Relaxed structures from a DFT study of an O vacancy near the interface of amorphous Al2O3 on SnO(001)

They can include metastable forms and reference structures, such as a clean host or a free molecule. Learned potentials proposed many of the starting structures, and made any amorphous part.

A periodic cell (Al100O245Sn96, charge +2), relaxed in HSE06+D3(BJ):
441
Lattice="10.7281 10.7281 0 -10.7281 10.7281 0 0 0 28.4067" pbc="T T T"
Sn 4.519 4.612 1.711
Sn -0.797 4.736 1.679
Sn -3.573 7.348 1.688
Sn 7.16 7.304 1.679
Sn -1.037 10.124 1.703
Sn 9.705 10.137 1.699
Sn -3.659 12.671 1.711
Sn 7.08 12.673 1.704
Sn 1.733 12.79 1.732
Sn 4.522 15.355 1.704
Sn -0.821 15.473 1.678
Sn 1.728 2.069 1.75
Sn 1.811 7.487 1.863
Sn -6.443 9.992 1.897
Sn 4.276 10.007 1.886
Sn 1.847 18.239 1.942
O -2.201 3.34 2.71
O -2.204 14.082 2.704
O -4.819 5.926 2.849
O -2.132 6.033 2.838
O 3.231 6.066 2.788
O -5.026 8.608 2.83
O 5.709 8.588 2.761
O 8.398 8.694 2.829
O 0.346 8.84 2.847
O 0.291 11.516 2.838
O -4.803 16.648 2.848
O -2.135 16.757 2.842
O 3.218 16.812 2.812
O 0.291 0.785 2.857
O 3.167 3.366 2.926
O 0.567 6.157 2.904
O -2.33 8.723 2.889
O -5.091 11.288 2.869
O 5.635 11.277 2.879
O 5.84 13.968 2.928
O 3.159 14.104 2.925
O 0.456 14.211 2.923
O 0.556 16.894 2.867
O 0.363 19.576 2.866
O 0.473 3.462 2.968
O -7.773 11.413 2.954
O -2.416 11.42 2.973
O 2.953 11.424 2.955
O 8.317 11.396 2.965
O -4.883 13.964 2.951
O 3.034 8.727 3.148
O -7.685 8.732 3.207
Sn -0.977 2.079 4.016
Sn -3.491 4.633 3.969
Sn 1.849 4.739 4.046
Sn 4.521 7.284 4.037
Sn -0.919 7.416 4.009
Sn -3.681 10.011 4.04
Sn 7.043 9.992 4.009
Sn -0.978 12.806 4.001
Sn -3.496 15.351 3.985
Sn 1.838 15.456 4.035
Sn -0.925 18.151 3.998
Sn -6.189 7.277 4.078
Sn 1.602 10.148 4.096
Sn -9.124 10.168 4.122
Sn -6.308 12.713 4.073
Sn 4.42 12.721 4.068
Sn 1.759 1.966 6.537
Sn -0.803 4.632 6.519
Sn 4.56 4.593 6.532
Sn -3.542 7.276 6.526
Sn 1.823 7.329 6.527
Sn 7.185 7.273 6.524
Sn -6.351 9.956 6.537
Sn -0.992 9.993 6.529
Sn 4.375 9.956 6.532
Sn 9.735 9.992 6.529
Sn -3.608 12.635 6.528
Sn 7.119 12.632 6.522
Sn 1.759 12.692 6.534
Sn 4.557 15.319 6.53
Sn -0.805 15.361 6.52
Sn 1.821 18.055 6.532
O 0.339 0.627 7.622
O -2.179 3.258 7.583
O 3.187 3.277 7.645
O -2.126 5.947 7.649
O 3.24 5.961 7.618
O -4.97 8.593 7.613
O 5.757 8.593 7.603
O 0.387 8.671 7.613
O -5.026 11.275 7.641
O 5.701 11.273 7.639
O 0.341 11.356 7.621
O -2.177 13.988 7.588
O 3.185 14.003 7.644
O 3.237 16.687 7.62
O 0.385 19.399 7.614
O 0.496 3.309 7.731
O -4.805 5.909 7.684
O 0.565 5.99 7.682
O -2.286 8.624 7.718
O 8.441 8.623 7.715
O -7.713 11.323 7.681
O -2.347 11.31 7.717
O 3.016 11.322 7.679
O 8.379 11.308 7.715
O -4.86 13.959 7.726
O 0.496 14.037 7.726
O 5.867 13.957 7.72
O -4.803 16.639 7.688
O -2.126 16.675 7.653
O 0.564 16.718 7.686
O -7.649 8.636 7.764
O 3.081 8.639 7.761
Sn -0.926 1.937 8.792
Sn -3.48 4.58 8.793
Sn 1.88 4.635 8.802
Sn -6.221 7.267 8.805
Sn -0.858 7.301 8.802
Sn 4.508 7.27 8.802
Sn -3.668 9.947 8.811
Sn 7.058 9.945 8.807
Sn -9.033 9.992 8.805
Sn 1.696 9.992 8.804
Sn -6.282 12.633 8.811
Sn 4.445 12.631 8.809
Sn -0.924 12.666 8.793
Sn -3.479 15.31 8.799
Sn 1.879 15.36 8.803
Sn -0.86 18.029 8.804
Sn -0.767 4.463 11.239
Sn -0.766 15.192 11.244
Sn 1.79 1.821 11.256
Sn -3.567 7.228 11.299
Sn 1.924 7.233 11.283
Sn 7.163 7.229 11.301
Sn -6.344 9.891 11.349
Sn -0.991 9.929 11.287
Sn 4.384 9.892 11.349
Sn 9.736 9.928 11.289
Sn -3.599 12.558 11.319
Sn 1.791 12.551 11.259
Sn 7.128 12.558 11.32
Sn -6.082 15.252 11.278
Sn 4.644 15.252 11.281
Sn 1.922 17.959 11.289
O -2.053 5.849 12.346
O -7.473 13.893 12.31
O 3.254 13.894 12.316
O 0.326 0.52 12.353
O -2.131 3.162 12.364
O 0.632 5.876 12.409
O 3.308 5.866 12.373
O 0.387 8.543 12.363
O -4.944 8.561 12.426
O 5.784 8.561 12.426
O 0.326 11.248 12.355
O -2.131 13.891 12.366
O -2.052 16.577 12.354
O 0.632 16.604 12.42
O 3.307 16.592 12.38
O 0.386 19.271 12.368
O 0.556 3.181 12.463
O -4.731 5.86 12.477
O -7.723 11.237 12.493
O -5.034 11.232 12.457
O -2.365 11.191 12.489
O 3.005 11.237 12.495
O 5.694 11.232 12.458
O 8.362 11.19 12.491
O -4.814 13.913 12.544
O 0.556 13.909 12.468
O 5.914 13.913 12.545
O -4.73 16.587 12.477
O -7.641 8.548 12.594
O -2.26 8.495 12.58
O 3.087 8.548 12.591
O 8.467 8.495 12.585
Sn -0.812 7.165 13.347
Sn -0.813 17.895 13.356
Sn 1.975 4.477 13.499
Sn 1.975 15.205 13.506
Sn -0.875 1.86 13.601
Sn -3.43 4.508 13.607
Sn -9.038 9.927 13.633
Sn -3.671 9.896 13.635
Sn 1.69 9.924 13.631
Sn 7.056 9.896 13.637
Sn -6.283 12.592 13.627
Sn -0.877 12.586 13.602
Sn 4.446 12.591 13.63
Sn -3.431 15.235 13.608
Sn -6.195 7.187 13.662
Sn 4.531 7.186 13.66
O -0.235 4.552 15.64
O -0.239 15.288 15.648
Al -0.317 6.511 15.875
Al -0.32 17.247 15.888
O 1.516 6.254 16.07
O 1.512 16.983 16.087
O -7.647 8.8 16.447
Al 1.381 4.53 16.53
O 3.096 8.793 16.451
Al 1.377 15.256 16.537
O 0.106 8.191 16.666
O 0.105 18.923 16.683
O -1.771 6.052 16.926
O -1.77 16.787 16.947
O 2.584 3.462 17.023
Al 1.88 7.715 16.952
O 2.585 14.198 17.043
Al 1.877 18.446 16.965
Al -1.177 4.383 17.121
Al -1.182 15.114 17.125
O 0.564 1.588 17.341
O -1.849 10.765 17.301
O 8.885 10.768 17.332
O 0.56 12.33 17.317
O -2.076 2.974 17.617
Al -0.859 9.286 17.629
Al -6.865 9.779 17.608
Al 3.878 9.768 17.616
O -2.088 13.705 17.602
O -4.917 14.781 17.707
O 5.831 14.752 17.687
Al -0.852 20.02 17.651
Al -8.543 12.724 17.817
Al 2.181 12.719 17.816
Al -1.03 1.515 17.897
O -7.339 11.425 17.92
O 3.379 11.411 17.923
Al -1.038 12.242 17.863
O -2.413 8.538 17.983
O 8.323 8.542 18.005
O -5.074 9.409 17.992
O 5.665 9.402 18.035
O 0.305 4.707 18.067
O 0.297 15.428 18.08
Al -3.394 10.216 18.184
Al 7.346 10.209 18.217
Al -2.355 6.843 18.384
Al -3.764 13.716 18.393
Al 6.975 13.693 18.401
Al -2.352 17.577 18.406
O -6.354 6.708 18.496
O 4.406 6.686 18.538
O 1.752 7.112 18.661
O -4.017 11.971 18.716
O 6.719 11.952 18.735
O 1.732 17.836 18.676
O -3.957 6.623 18.919
Al -4.98 5.136 19.018
Al -5.169 7.899 18.972
Al 5.561 7.907 19.035
Al -4.984 15.892 19.044
O -3.942 17.372 18.969
O -7.687 9.326 19.132
O 3.082 9.305 19.143
O -0.014 9.429 19.199
O -0.019 20.158 19.227
Al 0.514 5.923 19.363
Al 0.504 16.643 19.371
O -1.144 1.225 19.617
O -1.255 6.19 19.592
O -1.138 11.941 19.582
O -1.254 16.921 19.618
Al 3.246 6.176 19.718
O -8.517 12.679 19.691
O 2.205 12.676 19.686
Al 3.232 16.912 19.688
O -3.661 4.064 19.835
Al -7.714 11.016 19.818
Al 3.025 11.009 19.821
O -3.644 14.816 19.827
Al 1.572 8.594 19.921
Al 1.565 19.322 19.942
O -3.055 10.117 19.97
O 7.68 10.109 20.013
O 1.908 5.029 20.202
O 1.888 15.762 20.23
Al -1.198 10.072 20.424
O 4.557 15.875 20.407
O 4.588 5.173 20.479
Al 9.541 10.093 20.455
Al -4.309 11.506 20.468
Al 6.426 11.482 20.492
O -5.04 8.396 20.702
O -6.171 11.315 20.66
O 4.565 11.314 20.67
Al 2.104 3.322 20.803
O 0.554 7.286 20.77
O 5.708 8.366 20.784
Al 2.112 14.039 20.804
O 0.547 18.02 20.811
Al -0.735 12.735 21.035
Al -0.735 2.035 21.069
O 3.006 7.345 21.08
O -8.856 9.993 21.122
O 1.89 10.009 21.088
O 2.993 18.085 21.057
O -1.787 8.472 21.296
O -1.768 19.206 21.342
Al -1.3 6.689 21.357
O -4.49 13.019 21.442
Al -1.28 17.429 21.378
Al -3.496 9.004 21.518
O 6.273 12.987 21.471
O 0.574 3.076 21.577
Al -3.469 3.874 21.589
Al 7.252 8.986 21.584
O 0.577 13.768 21.589
Al -3.484 14.599 21.574
O -1.869 3.142 21.84
O -0.679 11.125 21.808
O 10.077 11.141 21.833
O -7.166 13.909 21.814
O -1.876 13.861 21.781
O 3.576 13.893 21.801
O -2.839 5.806 21.907
Al -6.262 7.927 21.904
Al 4.457 7.894 21.957
Al -6.121 12.526 21.955
Al 4.633 12.518 21.976
O -2.821 16.535 21.956
Al 1.493 6.443 22.065
O 6.819 10.635 22.149
O -3.882 10.673 22.098
Al 1.523 17.147 22.053
Al 4.348 4.855 22.247
Al 4.377 15.576 22.18
O -0.133 5.598 22.352
O -0.113 16.31 22.377
O -5.717 6.497 22.711
Al 2.098 9.491 22.737
O 5.038 6.496 22.817
Al -8.653 9.453 22.763
Al -0.613 14.609 22.835
Al -0.607 3.916 22.912
O 2.643 5.309 22.902
O 2.683 16.028 22.87
O -6.89 9.204 22.969
O 3.854 9.193 23.006
O -4.701 15.038 23.033
O 6.018 15.051 22.993
Al -3.98 6.357 23.13
O -3.809 8.245 23.089
O 1.445 7.879 23.204
O 7.027 8.202 23.19
Al -3.937 17.089 23.196
O 1.484 18.536 23.289
Al -0.216 0.604 23.526
Al -0.238 11.285 23.502
Al -3.336 11.31 23.598
Al 7.354 11.369 23.613
O -6.359 11.819 23.556
O 4.411 11.786 23.567
O 1.353 10.627 23.835
O -0.162 2.314 23.913
O -9.42 10.529 23.913
O -0.297 13.005 23.923
O -1.775 10.661 24.116
O 8.94 10.784 24.126
O -3.425 12.978 24.095
O 7.276 13.015 24.135
O -1.61 4.393 24.331
Al -6.074 9.975 24.346
O -1.619 15.127 24.269
Al 4.676 9.98 24.376
Al 2.636 4.853 24.625
Al -4.885 13.988 24.599
O -6.744 14.41 24.648
O 4.022 14.375 24.627
Al 2.732 15.537 24.561
Al 5.861 14.084 24.664
O -3.594 6.635 24.844
O -4.325 10.4 24.808
Al 1.341 7.489 24.899
Al -3.799 8.44 24.885
O 6.441 10.39 24.862
Al 6.971 8.489 24.962
O 1.149 14.959 25.038
O -3.511 17.365 25.028
Al 1.439 18.096 24.968
Al 3.743 12.539 25.091
Al -7.03 12.564 25.08
O 1.071 4.322 25.223
O -5.596 8.403 25.238
O 2.78 6.499 25.347
O 5.166 8.389 25.282
Al -2.364 3.025 25.429
O -0.133 6.743 25.435
Al -2.317 13.701 25.361
Al -0.427 15.623 25.438
O 2.874 17.131 25.412
Al 0.48 13.168 25.548
Al 0.49 2.578 25.575
O -7.203 10.547 25.601
O 3.601 10.604 25.644
O -0.136 17.348 25.593
Al -0.662 5.04 25.693
O -8.647 12.552 25.712
O 2.103 12.552 25.679
O 1.371 8.931 25.81
Al 1.686 10.723 25.806
O -3.771 4.045 25.888
Al -1.637 10.598 25.899
Al -9.099 10.729 25.851
Al 9.059 10.75 25.898
O -5.45 12.739 25.851
O 5.282 12.774 25.897
O -3.758 14.727 25.868
O 1.047 19.525 25.922
O -0.055 0.629 26.027
O -2.285 8.877 26.022
O 8.616 8.962 26.014
O -0.045 11.349 25.974
Al 4.133 7.286 26.235
Al -4.193 16.325 26.21
Al -3.68 5.719 26.346
Al -6.397 7.198 26.27
O -0.889 3.337 26.438
Al -4.406 11.464 26.402
O -2.7 11.94 26.381
O -0.838 14.123 26.38
Al 6.294 11.5 26.466
O 7.979 11.994 26.453
Al -0.627 18.82 26.497
Al -1.18 7.556 26.675
O -1.982 5.973 26.862
O 5.114 6.05 26.913
O -5.201 6.218 26.985
O -7.35 8.23 27.343
O 3.358 8.29 27.43
Al -6.857 9.982 27.365
Al 3.846 10.034 27.454
O -5.224 10.498 27.536
Al 1.54 8.722 27.614
O 5.51 10.498 27.589
O -8.621 10.363 27.656
O 2.083 10.442 27.673
Al 1.652 19.367 27.827
O -0.099 8.169 27.872
O -0.016 18.823 28.086

A periodic cell (Al100O245Sn96, charge +1, net moment 1 μB), relaxed in HSE06+D3(BJ):
441
Lattice="10.7281 10.7281 0 -10.7281 10.7281 0 0 0 28.4067" pbc="T T T"
Sn 1.731 2.048 1.744
Sn 4.515 4.612 1.7
Sn -0.8 4.73 1.676
Sn 7.153 7.339 1.685
Sn -3.584 7.356 1.684
Sn -1.039 10.115 1.698
Sn 9.694 10.131 1.702
Sn -3.663 12.673 1.707
Sn 7.076 12.676 1.703
Sn 1.734 12.77 1.726
Sn 4.52 15.348 1.692
Sn -0.819 15.473 1.672
Sn 1.812 7.47 1.862
Sn -6.44 9.993 1.894
Sn 4.282 9.995 1.885
Sn 1.821 18.213 1.875
O -2.201 3.348 2.719
O -2.204 14.09 2.708
O -4.826 5.93 2.84
O 5.916 5.928 2.835
O -2.138 6.038 2.828
O 3.224 6.049 2.799
O -5.028 8.613 2.847
O 5.704 8.602 2.812
O 0.342 8.824 2.842
O 0.29 11.499 2.841
O -2.14 16.769 2.829
O 3.211 16.784 2.795
O 0.346 19.556 2.848
O 0.288 0.767 2.856
O 3.166 3.353 2.925
O 0.561 6.143 2.908
O -2.333 8.727 2.893
O 8.393 8.714 2.871
O -5.088 11.295 2.879
O 5.636 11.288 2.877
O -4.885 13.972 2.949
O 5.841 13.974 2.935
O 3.16 14.083 2.914
O 0.461 14.191 2.917
O 0.548 16.875 2.875
O 0.472 3.447 2.964
O -7.775 11.402 2.969
O -2.415 11.423 2.97
O 2.952 11.405 2.961
O 8.314 11.41 2.972
O -7.704 8.705 3.171
O 3.026 8.706 3.158
Sn -0.976 2.073 4.012
Sn -3.497 4.64 3.964
Sn 1.847 4.722 4.041
Sn 4.511 7.274 4.046
Sn -0.924 7.41 4.002
Sn -3.682 10.015 4.041
Sn 7.04 10.008 4.027
Sn -0.976 12.803 3.994
Sn -3.5 15.363 3.97
Sn 1.84 15.448 4.019
Sn -0.922 18.144 3.997
Sn -6.216 7.269 4.059
Sn -9.127 10.135 4.104
Sn 1.6 10.131 4.093
Sn -6.309 12.713 4.072
Sn 4.418 12.716 4.062
Sn 1.756 1.951 6.531
Sn -0.809 4.625 6.514
Sn 4.555 4.585 6.527
Sn -3.549 7.275 6.52
Sn 1.817 7.316 6.526
Sn 7.18 7.274 6.52
Sn -6.355 9.949 6.532
Sn 4.371 9.949 6.53
Sn -0.995 9.986 6.524
Sn 9.732 9.985 6.526
Sn -3.611 12.635 6.522
Sn 7.116 12.633 6.52
Sn 1.756 12.679 6.528
Sn 4.553 15.312 6.525
Sn -0.81 15.354 6.514
Sn 1.816 18.042 6.526
O 0.337 0.615 7.625
O -2.181 3.258 7.589
O 3.182 3.264 7.643
O -2.132 5.946 7.644
O 3.234 5.949 7.621
O -4.976 8.592 7.614
O 5.753 8.592 7.611
O 0.382 8.66 7.613
O -5.029 11.273 7.636
O 0.338 11.344 7.624
O 5.698 11.272 7.635
O -2.18 13.988 7.592
O 3.181 13.991 7.642
O -2.132 16.674 7.647
O 3.232 16.675 7.62
O 0.381 19.387 7.613
O 0.492 3.297 7.726
O -4.81 5.909 7.682
O 0.559 5.979 7.685
O -2.292 8.623 7.718
O 8.436 8.622 7.72
O -7.715 11.31 7.683
O -2.35 11.309 7.714
O 3.013 11.31 7.681
O 8.377 11.308 7.713
O -4.863 13.957 7.728
O 0.493 14.025 7.722
O 5.864 13.956 7.725
O -4.809 16.638 7.685
O 0.558 16.706 7.686
O -7.654 8.625 7.76
O 3.075 8.626 7.761
Sn -0.929 1.931 8.79
Sn -3.485 4.581 8.792
Sn 1.875 4.622 8.799
Sn -6.227 7.261 8.801
Sn -0.865 7.294 8.799
Sn 4.503 7.263 8.801
Sn -3.672 9.946 8.806
Sn 7.055 9.945 8.805
Sn -9.037 9.979 8.803
Sn 1.692 9.981 8.803
Sn -6.286 12.626 8.807
Sn 4.442 12.625 8.806
Sn -0.927 12.659 8.79
Sn -3.484 15.31 8.795
Sn 1.874 15.349 8.798
Sn -0.865 18.021 8.801
Sn -0.771 4.46 11.238
Sn -0.771 15.19 11.242
Sn 1.786 1.815 11.254
Sn -3.569 7.228 11.299
Sn 1.918 7.226 11.284
Sn 7.16 7.228 11.302
Sn -6.348 9.888 11.347
Sn -0.996 9.924 11.288
Sn 4.381 9.888 11.348
Sn 9.732 9.923 11.29
Sn 1.786 12.544 11.256
Sn -3.603 12.557 11.318
Sn 7.125 12.557 11.318
Sn -6.088 15.248 11.276
Sn 4.64 15.248 11.277
Sn 1.917 17.954 11.285
O -2.057 5.847 12.347
O -7.477 13.887 12.307
O 3.25 13.888 12.31
O 0.322 0.514 12.355
O -2.135 3.161 12.366
O 0.626 5.869 12.411
O 3.304 5.861 12.374
O 0.383 8.537 12.365
O -4.949 8.56 12.427
O 5.78 8.56 12.428
O 0.322 11.243 12.356
O -2.135 13.89 12.367
O -2.056 16.576 12.354
O 0.627 16.598 12.416
O 3.304 16.589 12.374
O 0.383 19.265 12.366
O 0.552 3.174 12.461
O -4.735 5.859 12.474
O -7.727 11.231 12.494
O -5.038 11.232 12.454
O -2.37 11.189 12.488
O 3.001 11.232 12.495
O 5.69 11.232 12.455
O 8.357 11.188 12.489
O -4.818 13.913 12.544
O 0.552 13.904 12.465
O 5.91 13.913 12.544
O -4.734 16.587 12.475
O -7.645 8.542 12.591
O -2.264 8.493 12.585
O 3.083 8.542 12.592
O 8.464 8.493 12.589
Sn -0.816 7.161 13.353
Sn -0.815 17.891 13.358
Sn 1.97 4.471 13.502
Sn 1.971 15.201 13.504
Sn -0.878 1.857 13.602
Sn -3.435 4.507 13.607
Sn -9.041 9.919 13.633
Sn -3.675 9.896 13.636
Sn 1.687 9.919 13.633
Sn 7.052 9.896 13.638
Sn -6.288 12.589 13.626
Sn -0.88 12.584 13.602
Sn 4.441 12.589 13.627
Sn -3.436 15.234 13.608
Sn -6.202 7.183 13.66
Sn 4.526 7.182 13.66
O -0.234 4.551 15.646
O -0.231 15.289 15.647
Al -0.316 6.51 15.883
Al -0.312 17.249 15.893
O 1.517 6.251 16.07
O 1.521 16.986 16.084
O -7.641 8.805 16.447
O 3.095 8.789 16.438
Al 1.379 4.529 16.545
Al 1.381 15.26 16.544
O 0.108 8.191 16.664
O 0.112 18.925 16.68
O -1.771 6.053 16.93
O -1.766 16.786 16.94
O 2.588 3.465 17.031
Al 1.882 7.713 16.955
O 2.587 14.189 17.023
Al 1.885 18.448 16.969
Al -1.177 4.383 17.128
Al -1.176 15.115 17.126
O 0.567 1.599 17.345
O -1.845 10.765 17.304
O 8.895 10.77 17.331
O 0.564 12.324 17.314
O -2.074 2.972 17.615
Al -0.854 9.286 17.635
Al -6.859 9.783 17.613
Al 3.879 9.768 17.601
O -2.079 13.704 17.602
O -4.903 14.773 17.701
O 5.833 14.758 17.688
Al -0.847 20.019 17.656
Al -8.538 12.725 17.83
Al 2.187 12.715 17.808
Al -1.025 1.515 17.908
O -7.335 11.427 17.923
O 3.388 11.411 17.903
Al -1.031 12.239 17.87
O -2.409 8.539 17.983
O 8.325 8.538 17.989
O -5.069 9.41 17.996
O 5.667 9.399 18.005
O 0.304 4.71 18.073
O 0.304 15.434 18.077
Al -3.389 10.217 18.195
Al 7.348 10.208 18.205
Al -2.354 6.846 18.39
Al -3.752 13.712 18.399
Al 6.977 13.698 18.401
Al -2.35 17.576 18.401
O -6.351 6.708 18.503
O 4.398 6.68 18.522
O 1.748 7.106 18.659
O -4.009 11.97 18.723
O 6.724 11.954 18.723
O 1.737 17.84 18.674
O -3.956 6.632 18.923
O -3.945 17.366 18.947
Al -4.974 5.141 19.024
Al -5.172 7.905 18.987
Al 5.557 7.902 19.006
Al -4.979 15.881 19.041
O -7.674 9.324 19.134
O 3.079 9.307 19.125
O -0.011 9.423 19.202
O -0.014 20.157 19.228
Al 0.514 5.922 19.374
Al 0.513 16.646 19.379
O -1.135 1.227 19.627
O -1.255 6.192 19.595
O -1.135 11.94 19.585
O -1.251 16.92 19.609
Al 3.249 6.166 19.713
O -8.513 12.676 19.699
O 2.217 12.671 19.674
Al 3.242 16.909 19.701
O -3.646 4.075 19.827
Al -7.708 11.011 19.836
Al 3.03 11.004 19.816
O -3.64 14.812 19.83
Al 1.586 8.583 19.925
Al 1.576 19.316 19.947
O -3.05 10.116 19.979
O 7.686 10.108 19.993
O 1.906 5.023 20.206
O 1.904 15.754 20.209
Al -1.191 10.066 20.433
O 4.572 15.878 20.417
O 4.583 5.156 20.462
Al 9.544 10.088 20.462
Al -4.301 11.512 20.482
Al 6.435 11.491 20.484
O -5.039 8.4 20.715
O 5.699 8.381 20.74
O -6.162 11.32 20.671
O 4.572 11.313 20.658
Al 2.109 3.317 20.82
O 0.556 7.284 20.776
Al 2.117 14.037 20.793
O 0.553 18.01 20.804
Al -0.733 12.731 21.042
Al -0.73 2.026 21.089
O 3.005 7.351 21.058
O -8.845 9.986 21.12
O 1.896 10.002 21.083
O 2.998 18.086 21.062
O -1.785 8.471 21.305
O -1.775 19.2 21.329
Al -1.301 6.687 21.363
O 6.267 13.002 21.445
Al -1.288 17.42 21.375
Al -3.494 9.013 21.533
O -4.481 13.025 21.452
O 0.582 3.065 21.598
Al -3.468 3.876 21.585
Al 7.243 8.993 21.556
O 0.579 13.773 21.564
Al -3.475 14.607 21.585
O -1.866 3.151 21.831
O -0.665 11.118 21.809
O 10.068 11.132 21.847
O -7.158 13.904 21.82
O -1.872 13.854 21.793
O 3.577 13.894 21.793
O -2.842 5.81 21.907
Al -6.259 7.925 21.921
Al 4.464 7.906 21.931
O -2.827 16.53 21.937
Al -6.106 12.525 21.979
Al 4.635 12.52 21.966
Al 1.495 6.433 22.069
O -3.868 10.685 22.11
O 6.849 10.656 22.126
Al 1.515 17.154 22.075
Al 4.351 4.85 22.242
Al 4.376 15.571 22.193
O -0.135 5.593 22.347
O -0.116 16.303 22.363
O -5.713 6.49 22.72
Al 2.1 9.478 22.733
O 5.015 6.494 22.773
Al -8.648 9.446 22.769
Al -0.599 14.602 22.844
Al -0.608 3.912 22.919
O 2.64 5.297 22.899
O 2.682 16.027 22.876
O -6.886 9.198 22.985
O 3.857 9.203 22.974
O 6.025 15.042 22.994
O -4.691 15.061 23.035
Al -3.977 6.36 23.136
O -3.815 8.249 23.097
O 6.955 8.215 23.132
O 1.473 7.858 23.215
Al -3.967 17.072 23.172
O 1.46 18.537 23.285
Al -0.23 11.283 23.508
Al -0.219 0.578 23.551
Al -3.349 11.345 23.616
Al 7.384 11.338 23.618
O -6.338 11.805 23.568
O 4.398 11.793 23.553
O 1.356 10.607 23.833
O -0.216 2.298 23.921
O -9.383 10.574 23.873
O -0.24 13.004 23.899
O -1.781 10.689 24.115
O 8.949 10.696 24.132
O -3.431 13.008 24.131
O 7.299 12.993 24.125
O -1.606 4.396 24.333
O -1.589 15.113 24.279
Al -6.067 9.979 24.361
Al 4.671 9.975 24.353
Al 2.647 4.831 24.624
O -6.728 14.41 24.65
O 4.031 14.385 24.633
Al 2.737 15.56 24.581
Al -4.864 14.077 24.673
Al 5.878 14.07 24.66
O -3.581 6.636 24.844
O -4.316 10.408 24.827
O 6.421 10.386 24.83
Al 1.395 7.458 24.915
Al -3.797 8.443 24.897
Al 6.939 8.468 24.916
O -3.517 17.368 24.922
Al 1.399 18.141 24.992
Al 3.753 12.544 25.084
Al -6.996 12.56 25.097
O 1.16 14.963 25.062
O 1.071 4.302 25.197
O -5.591 8.408 25.254
O 5.145 8.39 25.254
Al -2.338 2.996 25.415
O 2.832 6.458 25.377
O -0.093 6.725 25.445
Al -2.32 13.721 25.401
O 2.858 17.149 25.425
Al 0.501 13.173 25.536
Al -0.424 15.624 25.469
Al 0.492 2.549 25.566
O -7.142 10.599 25.634
O 3.606 10.597 25.629
O -0.145 17.361 25.607
Al -0.648 5.026 25.692
O 2.116 12.542 25.684
O -8.633 12.557 25.693
O 1.399 8.913 25.806
Al -9.057 10.715 25.824
Al 1.695 10.711 25.798
O -3.746 4.027 25.883
Al -1.636 10.603 25.896
Al 9.092 10.645 25.912
O -5.426 12.779 25.885
O 5.302 12.757 25.881
O -3.708 14.781 25.904
O 1.334 19.603 25.864
O -0.037 0.604 25.982
O -2.262 8.873 26.017
O 8.481 8.901 26.034
O -0.034 11.335 25.961
Al -3.673 5.708 26.337
Al -6.413 7.212 26.293
Al 4.224 7.234 26.254
O -0.875 3.323 26.439
Al -4.404 11.478 26.422
Al 6.314 11.468 26.436
O -2.693 11.934 26.407
O 8.01 11.926 26.432
O -0.815 14.097 26.39
Al -3.865 16.445 26.358
Al -1.155 7.549 26.665
Al -1.163 18.369 26.733
O -1.972 5.972 26.855
O 5.333 6.124 26.937
O -5.2 6.208 26.968
O -7.315 8.24 27.417
O 3.39 8.254 27.422
Al -6.849 9.993 27.398
Al 3.868 10.001 27.41
Al 1.573 8.696 27.603
O -5.211 10.519 27.574
O 5.516 10.494 27.581
O -8.605 10.399 27.686
O 2.112 10.415 27.67
Al 1.596 19.408 27.659
O -0.072 8.153 27.872
O -0.069 18.864 27.954
